PBEsol predicts that S substituting for Ru at the Σ3 (112)[1-10] symmetric tilt grain boundary in CsCl-type RuAl (1.15 solute atoms per nm²) (remark: not checked against measurements) has a segregation energy relative to the equivalent site in bulk RuAl (negative if bound), most stable site of -1.00 eV.